Computed values

PBEsol on r2SCAN+rVV10 geometries gives a slab model of the monoclinic HfO2 (011) surface (P21/c, free-standing, 8 cation layers) (unpassivated) (remark: not checked against measurements) a surface energy σ (mean of both faces) of 1.63 J/m^2, a relative energy ΔE referenced to monoclinic P21/c bulk of 475.2 meV per cation and an abs(E_vac(top face) − E_vac(bottom face)) of 0.00 eV. r2SCAN+rVV10 gives a freestanding (101)-oriented tetragonal ZrO2 (P42/nmc) thin film with a thickness of 5 cation layers (indexed with a = 3.6 Å, b = 3.6 Å, c = 5.2 Å, 1 × (3 O → 2 N) per face per 45 Å² cell) (remark: not checked against measurements; it may have no barrier to the lower form; only metastable) a surface energy σ (mean of both faces, relative to the crystal and free NH3 and H2O at 0 K) of 3.21 J/m^2, a relative energy ΔE with the bulk m-phase (P21/c) and isolated NH3 and H2O at 0 K as reference states of 972.8 meV per cation, a substitution energy relative to the bare film per 3 O replaced with 2 N, with NH3 as reactant and H2O as product (negative if favourable) of 4.973 eV, a ΔE above the lowest-energy configuration found for the same film of 2 meV per cation, an abs(E_vac(top face) − E_vac(bottom face)) of 0.35 eV and an ionisation energy change ΔIE from the bare film (bulk band-edge reference, two-face average) of -0.47 eV. r2SCAN+rVV10 predicts that a slab model of the monoclinic Hf0.5Zr0.5O2 (-111) surface (P21/c, free-standing, 5 cation layers) (Hf planes alternating with Zr planes, HCl coverage: 3 per 44 Å² cell on each face) (remark: not checked against measurements) has a surface energy σ (mean of both faces, relative to the crystal and free HCl at 0 K) of -0.23 J/m^2, an E_form from bulk monoclinic P21/c and free molecular HCl at 0 K of -62.7 meV per cation and an integral adsorption energy per HCl, starting from the uncovered film (negative for exothermic uptake) of -1.516 eV. r2SCAN on r2SCAN+rVV10 geometries gives an unsupported monoclinic θ-Al2O3(001) film (C2/m, 6 cation layers) (indices based on a 11.8 × 2.9 × 5.6 Å unit cell, 2×1 supercell, coverage of 3 HF per 34 Å² on each side) (remark: not checked against measurements) a surface energy σ (mean of both faces, relative to the crystal and free HF at 0 K) of -1.10 J/m^2, a 0 K formation energy E_f relative to bulk corundum (R-3c) and HF(g) of -141.1 meV per cation, an energy of the crystal that it was cut from relative to the bulk α (corundum, R-3c) phase of 54.6 meV per cation and an integral adsorption energy per HF, starting from the uncovered film (negative for exothermic uptake) of -2.564 eV. r2SCAN+rVV10 predicts that a free-standing (100) film of 6 cation layers cut from β (C2/m) Ga2O3 (indexed on a 12.2 × 3.0 × 5.8 Å cell, 2×1 cell, with 1 H2O taken up on each face per 35 Å² cell) (remark: this method missed its lab check) has a surface energy σ (mean of both faces, relative to the crystal and free H2O at 0 K) of 0.54 J/m^2 and an integral adsorption energy per H2O, starting from the uncovered film (negative for exothermic uptake) of -0.777 eV. rev-vdW-DF2 predicts that the (101) surface of ZrAl3 (I4/mmm) (outer planes as cut: Al/Al/Al/Al at depths of 0.0/0.5/1.0/1.5 Å, number 1 by rising energy of 2 such terminations, which differ deeper down, axes: 4.0 × 4.0 × 17.3 Å) (remark: not checked against measurements) has a surface energy σ (at mid-range chemical potentials) of 1.70 J/m^2, a surface energy σ (Al-poor limit) of 1.91 J/m^2 and a surface energy σ (Al-rich limit) of 1.50 J/m^2. one-shot HSE06 on r2SCAN+rVV10 orbitals and geometries gives a (10-10)-cut slab of B4 (wurtzite, P63mc) ZnO with 6 cationic layers and vacuum on both sides (2×1 cell, with 1 × (3 O replaced by 2 N) on each face per 34 Å² cell) (remark: not checked against measurements) a surface energy σ (mean of both faces, relative to the crystal and free NH3 and H2O at 0 K) of 2.96 J/m^2, an energy relative to the bulk wurtzite (P63mc) phase and free NH3 and H2O at 0 K of 517.6 meV per cation, a substitution energy relative to the bare film per 3 O replaced with 2 N, with NH3 as reactant and H2O as product (negative if favourable) of 4.096 eV and an ionisation energy change ΔIE from the bare film (bulk band-edge reference, two-face average) of -0.58 eV. one-shot HSE06 on r2SCAN+rVV10 orbitals and geometries predicts that a free-standing slab model of the anatase (I41/amd) TiO2 (001) surface containing 2 cation layers (unpassivated) (remark: not checked against measurements) has a surface energy σ (mean of both faces) of 1.04 J/m^2. r2SCAN+rVV10//rev-vdW-DF2 predicts that the (111) surface of PtAl2 (platinum dialuminide) (Fm-3m) (outer planes as cut: Pt/Al/Al/Pt at depths of 0.0/0.9/2.6/3.4 Å) (remark: not checked against measurements) has a surface energy σ (at mid-range chemical potentials) of 2.64 J/m^2. r2SCAN on r2SCAN+rVV10 geometries gives an unsupported MgO(110) film (NaCl structure, Fm-3m, 10 cation layers) (2×2 cell, with 1 × (O replaced by 2 F) on each face per 50 Å² cell) (remark: not checked against measurements) a surface energy σ (mean of both faces, relative to the crystal and free HF and H2O at 0 K) of 1.32 J/m^2, an energy relative to the bulk rock salt (Fm-3m) phase and free HF and H2O at 0 K of 204.5 meV per cation, a reaction energy relative to the bare film per O replaced by 2 F, consuming HF and releasing H2O (negative if favorable) of -3.703 eV and an abs(E_vac(top face) − E_vac(bottom face)) of 0.00 eV. DFT (PBEsol) predicts that the (30-34) surface of Ru (P63/mmc) (unreconstructed, terrace ending in a close pair of planes, vicinal to (10-11), second lowest-energy edge termination in PBEsol, whose least coordinated atom is Ru with 7 neighbours) (remark: not checked against measurements) has a surface energy σ of 3.50 J/m^2. PBEsol on r2SCAN+rVV10 geometries gives a free-standing (110) film of 7 cation layers cut from rock salt (Fm-3m) GaN (bare) (remark: not checked against measurements; unsure, as the film's gap is nearly or fully closed in r2SCAN+rVV10; it may have no barrier to the lower form; only metastable) a surface energy σ (mean of both faces) of 1.96 J/m^2, a ΔE vs. bulk WZ (P63mc) of 1312.2 meV per cation and an abs(E_vac(top face) − E_vac(bottom face)) of 0.01 eV. LDA on r2SCAN+rVV10 geometries gives a free-standing (101) film of 6 cation layers cut from rutile (P42/mnm) GeO2 (at -2% biaxial strain, bare) (remark: not checked against measurements) a surface energy σ (mean of both faces, relative to the equally strained crystal) of 1.88 J/m^2, an energy relative to the bulk rutile (P42/mnm) phase without strain of 451.6 meV per cation, an energy of the equally strained crystal that it was cut from relative to the bulk rutile (P42/mnm) phase without strain of 16.7 meV per cation and an abs(E_vac(top face) − E_vac(bottom face)) of 0.00 eV. DFT (PBEsol) gives the (110) surface of WSi2 (C11b structure, unreconstructed) (remark: not checked against measurements) a surface energy σ of 2.56 J/m^2. LDA on r2SCAN+rVV10 geometries predicts that a (0001)-cut slab of B4 (wurtzite, P63mc) AlN with 7 cationic layers and vacuum on both sides (2×2 supercell, 3 OH⁻ adsorbed on the positive surface and as many H⁺ on the negative surface per 33 Å² cell) (remark: not checked against measurements) has a surface energy σ (mean of both faces, relative to the crystal and free H2O at 0 K) of -0.22 J/m^2, an energy relative to bulk wurtzite (P63mc) and isolated H2O at 0 K of -32.8 meV per cation and a H2O adsorption energy per pair of charges placed on the faces, relative to the clean slab (negative if exothermic) of -5.514 eV. rev-vdW-DF2 gives the (011) surface of TiSi2 (titanium disilicide) (Fddd) (outer planes as cut: Si2/Si2/Ti2/Si2 at depths of 0.0/1.0/2.0/3.0 Å, axes: 4.8 × 8.3 × 8.5 Å) (remark: not checked against measurements) a surface energy σ (at mid-range chemical potentials) of 2.08 J/m^2, a surface energy σ (Si-poor limit) of 2.13 J/m^2 and a surface energy σ (Si-rich limit) of 2.03 J/m^2. r2SCAN+rVV10//rev-vdW-DF2 predicts that the (101) surface of PtSi (platinum monosilicide) (Pnma) (outer planes as cut: Si/Si/Si/Pt at depths of 0.0/0.8/1.5/1.6 Å, axes: 5.7 × 3.6 × 6.0 Å) (remark: not checked against measurements) has a surface energy σ (at mid-range chemical potentials) of 1.94 J/m^2. r2SCAN+rVV10//rev-vdW-DF2 predicts that the (110) surface of CuAl (C2/m) (outer planes as cut: Al/Cu/Al/Cu at depths of 0.0/0.5/0.8/1.0 Å, axes: 12.1 × 4.1 × 6.9 Å) (remark: not checked against measurements) has a surface energy σ (at mid-range chemical potentials) of 1.88 J/m^2. r2SCAN+rVV10//rev-vdW-DF2 predicts that the (021) surface of ZrSi2 (zirconium disilicide) (Cmcm) (outer planes as cut: Si/Si/Si/Si at depths of 0.0/0.4/1.3/1.6 Å, axes: 3.7 × 14.8 × 3.7 Å) (remark: not checked against measurements; the surface reconstructs far from this termination) has a surface energy σ (at mid-range chemical potentials) of 2.26 J/m^2.